Computed values

With r2SCAN meta-GGA, we obtain for interstitial K in wurtzite BeO (P63mc) (remark: may be far off, from a poor partition) a potassium Bader net charge at a total defect charge of +1 of 0.72 e and a potassium Bader net charge at a total defect charge of 0 of 0.71 e.

Calculations on a recoiling N atom in Si3N4 (β-Si3N4 structure, on a threefold axis, bonded to 3 Si, 182-atom cell at 0 K, kicked about 3° off [10-10], 6° from pointing at a bonded neighbour, on a line that passes 0.2 Å from the Si atom 1.7 Å ahead) with r2SCAN molecular dynamics yield a maximum PKA displacement at a recoil energy of 11.9 eV of 0.56 Å, a maximum PKA displacement at a recoil energy of 14.3 eV of 0.61 Å, a maximum PKA displacement at a recoil energy of 17.2 eV of 0.70 Å, a maximum PKA displacement at a recoil energy of 20.6 eV of 0.79 Å, a maximum PKA displacement at a recoil energy of 24.8 eV of 0.92 Å and a maximum PKA displacement at a recoil energy of 29.7 eV of 1.09 Å.

Calculations on a bilayer of GaSe-type Ga2SeTe (Se-Ga-Ga-Te from the bottom) on SnSe2 sliding from AbC AbbA to AbC BccB stacking (stacking sequence read from the bottom up, capital letters denote anions, lattice-matched by strain) with rev-vdW-DF2 (remark: not checked against measurements; rough, as the gap is nearly or fully closed) yield a shift in the vacuum electrostatic potential step, Δ(V_above − V_below) of 36.5 mV and a 2D ferroelectric polarization (half the magnitude of the out-of-plane dipole change per area on switching) of 0.162 pC/m.

With PBEsol on rescaled r2SCAN geometries, we obtain for Cᵢ diffusion in palladium silicide (#189) (remark: not checked against measurements; one hop wasn't confirmed by a DFT saddle, so a barrier may be higher) a 3D migration energy barrier Em without zero-point correction of 1.40 eV and an activation energy for three-dimensional migration including r2SCAN zero-point energy of 1.40 eV.

With r2SCAN meta-GGA, we obtain for an O atom (bonded to 2 Ga and 2 Zn; 3.82 Å from the defect) at interstitial H (charge +1; as a hydroxyl; nearest metals Ga at 2.3 Å, Zn at 2.3 Å, Ga at 2.7 Å, Ga at 3.0 Å and Ga at 3.6 Å) in amorphous GaZnO_x (Ga/Zn = 5/1) (remark: such values missed their lab check; a learned potential made the glass) an electric quadrupole coupling constant C_Q of the O-17 nucleus of 3.34 MHz and an EFG asymmetry parameter η of 0.73.

Calculations on the band of the bend of OH bonded to two Al (the 3rd highest in wavenumber of 3 such; 4 modes per cell) at the reacting site after the step O-H* + (O)2HfCl2* → (O)3HfCl* + HCl (earlier: HfCl4 binds at O-H and loses Cl as HCl, then the grafted group loses Cl as HCl to another O-H) on hydroxylated α-Al2O3(0001), with 15.3 bridging OH per nm² (1.4 nm² cell) with GGA-PBEsol (remark: not checked against measurements; the product may have lower forms; less sure, as it couples to atoms that were held; rough, from few k-points) yield an in-plane IR intensity per cell (x + y) of 690 km/mol.

With DD-r2SCAN, we obtain for P on Si's site next to a vacancy of Si in alpha-quartz SiO2 (P3221) (net spin 1 μB at charge 0 and 0 μB at charge -1, in a metastable form at charge -1) (remark: such values missed their lab check) an Eem^vert (e⁻ capture, initial q = 0) of 1.95 eV, an E_opt (vertical), electron photoionization to the conduction band from charge -1 of 6.54 eV, a vertical emission energy for radiative hole capture at charge state -1 of 4.04 eV and a vertical photoionization energy for hole emission from charge state 0 of 8.63 eV.

With RPBE on r2SCAN+rVV10 geometries, we obtain for an MFM capacitor at V = 0 (film: Pca21 Hf₀.₅Zr₀.₅O₂ (001), both electrodes: TiN (111) with Ti termination) (8 cation planes thick, ordered alloy, rock-salt TiN strained to fit the film, abrupt single-domain model, polarization counted from cubic fluorite, with 1/2 O removed and 1/2 F added for each outermost cation at its top interface, polarized toward the top interface) (remark: not checked against measurements; the reference film became distorted at an interface) a change in electron barrier height at the top interface relative to the stoichiometric interface of 0.37 eV.

With r2SCAN on HSE06 geometries, we obtain for Ru_Ti in rutile titanium dioxide (#136) (charge 0, spin 1, about D2h symmetry, nucleus: O with 3 Ti at 1.94 to 1.98 Å, 4.58 Å from the atom with the most spin, mean of 8 alike) (remark: in a test radical the isotropic part was over 25% off the all-electron value) an isotropic part of the ¹⁷O hyperfine tensor of -0.20 MHz and an axial component of the ¹⁷O hyperfine tensor, (A∥ − A_iso)/2 of -0.29 MHz.

With RPBE//r2SCAN+rVV10, we obtain for the reaction H(g) + CH3* → CH2* + H2(g) (abstraction by a radical) at a surface Si atom on otherwise H-covered 4H-SiC(0001) (a neighbouring Si bears H, 0.98 nm² cell) (remark: r2SCAN+rVV10 missed its lab check on barriers) an Ea (relative to the adsorbed state) of 0.28 eV, a ΔE‡ measured from the infinitely separated reactants of 0.37 eV, a reverse barrier from the adsorbed products of 0.59 eV and a maximum uphill energy along the full pathway through desorption, from any state to any later one of 0.37 eV.

With rev-vdW-DF2, we obtain for the reaction Ta(HN(CH3)2)(N(CH3)2)3N* → Ta(N(CH3)2)3N* + HN(CH3)2* on N-terminated ε-TaN(10-11) a tantalum-nitrogen distance in the activated complex (bond being broken) of 3.20 Å, a rigid-slab imaginary frequency at the first-order saddle point, given as a positive number of 72 1/cm, a net adsorbate charge at the transition state from Bader analysis of -0.91 e and a ΔE_ZPE‡ for the forward reaction of -0.07 eV.

With r2SCAN ΔSCF on r2SCAN+rVV10 geometries, we obtain for an N atom (in C6H18N3Ti; bonded to 2 C and Ti, and to Ta of the surface; one of 2 alike) of the adsorbed product of the step Ti(NMe2)4 → Ti(NMe2)3* + NMe2* on clean (110) surface of tantalum (surface coverage 0.81 nm⁻²) (remark: not checked against measurements; the product may have lower forms) a N 1s binding energy shift with respect to N bound to 2 C and one Ti in gas-phase TDMAT (work function of the adsorbate-free surface added) of 0.64 eV, an initial-state part of the N 1s shift (relative to N bonded to 2 C and Ti in gaseous Ti(NMe2)4, after adding the adsorbate-free surface's work function) of 2.61 eV and a final-state (screening) part of the N 1s shift (relative to N bonded to 2 C and Ti in gaseous Ti(NMe2)4, after adding the adsorbate-free surface's work function) of -1.97 eV.

Calculations on a polar o-phase (Pca21) Hf₀.₅Zr₀.₅O₂ (111) film with 6 layers of metal ions and vacuum on both sides (polar axis c, Hf and Zr in alternate planes, with 1 × (OH⁻ added on the positive face and H⁺ added on the negative face), doped with 1 Si for Hf per 45 Å² cell, dopants in the outermost cation layer at the polarization's positive face) with r2SCAN on r2SCAN+rVV10 geometries (remark: not checked against measurements; sensitive to the arrangement of H) yield a change in vacuum-level offset upon doping (positive-polarization face minus negative-polarization face) of -0.28 eV.

Calculations on an N vacancy near the interface of SiO2 on Si3N4 (1.1 Å into the amorphous SiO2 from interface 1) with HISS (remark: one site in one model; the defect moves or rebonds away from this site; its rebonding leaves an atom further out short of a bond; the same calculation in HSE06 missed its lab check) yield an E(+1/0) − EV, with EV of amorphous Si₃N₄ of 2.48 eV and an E(0/-1) − EV, with EV of amorphous Si₃N₄ of 3.63 eV.

With PBEsol on HSE06 geometries, we obtain for the (N_O + N_O) complex in ordered Hf₀.₅Zr₀.₅O₂ (#7) (polar orthorhombic phase, Hf and Zr in alternate (001) planes, charge +1, spin 1/2, on the O site with 1 Hf and 2 Zr at a mean 2.11 Å and the O site with 1 Hf and 2 Zr at a mean 2.11 Å, about C1 symmetry, nucleus: Hf with 6 O at 2.05 to 2.23 Å and 2 N at 2.16 to 2.90 Å, 2.16 Å from the atom with the most spin) (remark: the isotropic part lacks core polarization) an isotropic hyperfine coupling constant of ¹⁷⁷Hf of -4.43 MHz and a dipolar ¹⁷⁷Hf hyperfine coupling constant T (A∥ = a_iso + 2T) of 0.73 MHz.

With HSE06 hybrid DFT, we obtain for Br_N in ordered Sc₀.₁₂₅Al₀.₈₇₅N (#8) (alloy with ordered site occupancy, 2a crystallographic site with 4 adjacent aluminum atoms, 1.94 Å away on average) a nearest-neighbour Br–Al distance, charge state +2 of 2.40 Å, an off-centre displacement of the Br atom at charge +2 of 0.11 Å, a nearest-neighbour Br–Al distance, charge state 0 of 2.32 Å, an off-centre displacement of the Br atom at charge 0 of 0.66 Å, a nearest-neighbour Br–Al distance, charge state -1 of 2.28 Å and an off-centre displacement of the Br atom at charge -1 of 0.73 Å.

With LAK on r2SCAN geometries, we obtain for an O atom (bonded to 1 In and 2 Ga; 2.97 Å from the defect) at interstitial H (charge +1; as a hydroxyl; nearest metals Ga at 2.4 Å, Ga at 2.4 Å, Ga at 3.0 Å, Ga at 3.1 Å and In at 3.4 Å) in amorphous InGaO_x (In/Ga = 1/2) (remark: such values missed their lab check; a learned potential made the glass) an electric quadrupole coupling constant C_Q of the O-17 nucleus of 4.24 MHz.

With PBEsol ΔSCF on r2SCAN+rVV10 geometries, we obtain for a C atom (in C5H5MgO3; bonded to H and 2 C; C-C 1.36 to 1.50 Å) of the adsorbed product of the step O-Mg(C5H5)* + O3 → O-Mg(C5H5O3)* (earlier: MgCp2 binds at O-H and loses Cp as CpH) on hydroxylated (111) surface of MgO with a bridging OH coverage of 13.1 nm⁻² (surface coverage 1.09 nm⁻²) (remark: its lab check passed, but had no case like this; the product may have lower forms) a C 1s core-level binding energy (CLBE, from the surface's pre-adsorption vacuum level, aligned to one measured peak) of 287.02 eV.

With harmonic transition-state theory on r2SCAN+rVV10//rev-vdW-DF2, we obtain for AlH(CH₃)₂_ads → AlH(CH₃)_ads + CH₃_ads on CuAl₂(001) (θ phase, Al termination, 9.6 preadsorbed Cl/nm²) (in-plane cell area 1.46 nm²) (remark: the same calculation in rev-vdW-DF2 missed its lab check on clean surfaces' barriers; the layer has a lower arrangement that the search missed; the barrier may be too high, as the path starts above the reactants' lowest state; the surface itself rearranges; the layer rearranges into a higher form than its reference, and a lower one may exist; may include a further rebuilding of the surface; any barrier to entering the layer is left out) a log10 of the reactive sticking probability at 300 °C, assuming no blocking by the layer of -6.9.

Calculations on an O atom (bonded to 4 Zn; 2.76 Å from the defect) at interstitial H (charge -1; as H on metal; nearest metals Zn at 1.7 Å, Zn at 1.7 Å, Zn at 2.9 Å, Zn at 3.1 Å and Zn at 3.2 Å) in amorphous InZnO_x (In/Zn = 1/5) with r2SCAN meta-GGA (remark: such values missed their lab check; a learned potential made the glass; usually not the lowest form at this charge) yield an electric quadrupole coupling constant C_Q of the O-17 nucleus of 2.16 MHz and an EFG asymmetry parameter η of 0.89.

With binary-encounter-Bethe (BEB) theory on Hartree-Fock orbitals with an ωB97M-V threshold, we obtain for gaseous FeCl2(CO)3 (name: tricarbonyldichloroiron) (remark: not checked against measurements; a ground state's spin is unsure) a total electron-impact ionization cross section at 10 eV of 0.0176 Å² and a total electron-impact ionization cross section at 12 eV of 0.215 Å².

With HSE06 hybrid DFT, we obtain for H_i near the HfO₂/GaAs(110) interface (5.4 Å into the amorphous HfO2 from interface 1, the upper (110) face of GaAs against HfO2, bonded to 1 O at charge +1, bonded to 2 Hf at charge -1) (remark: one site in one model; the H stays a proton, with its electrons on the stack's own atoms) a spin-only total magnetic moment of the supercell, charge state 0 of 1 Bohr magnetons, a nearest-neighbour distance of the H atom (H–O), q = 0 of 0.981 Å, an IAO charge of the H atom, charge state 0 of 0.36 e and a maximum on-site spin moment from Hirshfeld partitioning, on Hf, charge state 0 of 0.38 Bohr magnetons.

Calculations on the (N_O + V_In) complex in IGZO (#10) (Ga and Zn ordered in rows, charge +1, spin 1/2, on the In site with 6 O at a mean 2.19 Å and the O site with 1 Ga and 3 In at a mean 2.15 Å, about C1 symmetry, nucleus: In with 6 O at 2.13 to 2.42 Å, 2.84 Å from the atom with the most spin) with DD-PBE0 on HSE06 geometries (remark: the isotropic part lacks core polarization) yield an indium-115 isotropic HFC constant of 18.7 MHz and an anisotropic ¹¹⁵In hyperfine interaction constant b (A∥ = a + 2b) of 1.92 MHz.

Calculations on the reaction Ru(EtCp)2* → Ru(cyclo[C(CH2CH3)CCHCHCH])(EtCp)* + H* on Ru(10-15) precovered with 5.9 O per nm² (in-plane cell area 1.69 nm²) with optB88-vdW//rev-vdW-DF2 (remark: the same calculation in rev-vdW-DF2 missed its lab check on clean surfaces' barriers; the layer rearranges into a higher form than its reference, and a lower one may exist; the search may have missed a lower arrangement of the layer) yield an ETS relative to the gas-phase reactant of -1.51 eV.

Calculations on an unsupported 0.72-nm-thick nanosheet with (100) faces, made of triniobium aluminide (#223) (5 atomic layers thick, two Al/Nb-terminated surfaces, T = 300 K, current parallel to the more resistive in-plane <100> axis) with PBEsol on rescaled r2SCAN geometries (remark: not checked against measurements; functionals differ widely on its moments) yield a Sharvin conductance per unit width with EF shifted by -0.2 eV of 6.15 G₀/nm, a Sharvin conductance per unit width with EF shifted by -0.1 eV of 6.40 G₀/nm, a Sharvin conductance per unit width with EF shifted by +0.1 eV of 3.54 G₀/nm and a Sharvin conductance per unit width with EF shifted by +0.2 eV of 4.23 G₀/nm.

Calculations on CH₃* on Al-terminated RuAl(100) precovered with 14.9 Al*/nm² (in-plane cell area 1.07 nm²) with rev-vdW-DF2 (remark: this method missed its lab check on clean surfaces; the layer is metastable) yield an energy of adsorption (negative = exothermic) of -2.42 eV and a ΔE_ads relative to the clean surface (positive = weaker adsorption) of -0.07 eV.

With PBEsol ΔSCF on HSE06 geometries, we obtain for an O atom (bonded to 2 Si at 1.64 to 1.65 Å with an angle of 139°; 2.1 Å from the defect's centre; 1.1 Å into the amorphous SiO2 from the interface) at a Si vacancy (charge -2; 0.7 Å into the 4H-SiC from the interface) in a stack of SiO₂/4H-SiC(112̄0) stack (remark: atoms' shifts narrowly missed their lab check; one small model of the interface; atoms move off their sites; not converged with the cell's size) an O 1s core-level shift with respect to the mean binding energy in the interior of a-SiO₂ without the defect of -1.40 eV, an O 1s core-level shift in the initial-state approximation, relative to the average for atoms inside the amorphous SiO₂ in the absence of the defect of -0.63 eV and a ΔBE(O 1s), final-state component, w.r.t. avg. BE inside defect-free a-SiO₂ of -0.77 eV.

Calculations on the etch step (*Ge)2(*GeH)Ge• + CF3I(g) → (*Ge)2(*GeH)GeI + CF3(g) (the dangling bond taking I from CF3I) on Ge(100)-(2×1), with one H on each dimer atom (1.28 nm² cell) with r2SCAN+rVV10 (remark: its k-points omit Γ, so the gap may be too wide) yield a pre-reaction highest occupied energy level of the slab with respect to vacuum of -4.93 eV, a position of the slab's lowest empty level prior to reaction, with the vacuum level set to zero of -4.20 eV, a vacuum-aligned highest occupied level of the product slab, free of gaseous products of -5.19 eV and a position of the slab's lowest empty electronic level after the step and loss of any gaseous product (vacuum level set to zero) of -3.80 eV.

With r2SCAN+rVV10, we obtain for silicon dangling bond with two N neighbors and one O neighbor, near the interface between Si(001) and Si₂N₂O (3.5 Å into the amorphous Si2N2O from interface 1, total charge 0, reaction: Si• + HF → Si-F + H) (remark: one path at one site in one model; an end point may not be fully relaxed; not checked against measurements) a reaction energy referenced to isolated reactants, with the products fully separated of -0.83 eV.

With r2SCAN meta-GGA, we obtain for the (Si_B + V_N) complex in h-boron nitride (experimental lattice constants, q = -2) a Bader effective charge of an individual N atom at a distance of 1.9 Å from the defect center of -2.21 e, a Bader effective charge of an individual B atom at a distance of 1.9 Å from the defect center of 0.80 e, a Bader effective charge of an individual B atom at a distance of 2.0 Å from the defect center of 0.80 e, a Bader effective charge of an individual N atom at a distance of 2.0 Å from the defect center of -2.20 e, a Bader effective charge of an individual B atom at a distance of 2.3 Å from the defect center of 1.70 e and a B Bader charge (mean of 2 atoms, 2.7 Å from defect centre) of 2.21 e.

With r2SCAN + Landauer transport, we obtain for W-for-Si substitution at the (011) twin boundary of MnP-structure NiSi (solute concentration per unit boundary area: 3.01 nm⁻²) (remark: this method missed its lab check on pure metals' clean boundaries; the solute changed the boundary's structure; may not be converged) an additional specific resistance due to the solute of 1.15 fΩ m², a specific resistance of 2.99 fΩ m², a mean reflection coefficient for electrons of 62.8 % and a conductance per area from the Landauer formula of 0.2098 ×10¹⁵ S/m².

Calculations on thermal ALD of Mo on Mo(110) from MoOF4, then CH3OH (doses: 10 Pa for 2 s then 100 Pa for 10 s, with 5 s purges) with a mean-field microkinetic model on r2SCAN+rVV10//rev-vdW-DF2 (worse than guessing on published processes) (remark: this model missed its lab check; saturation is unsure, as dense layers rebuild the surface; no growth of Mo, with solid MoO2 favoured; that may be false, as this functional puts deposition too far uphill) yield a net areal density of Mo atoms added per cycle at 100 °C of 0.00 atoms/nm².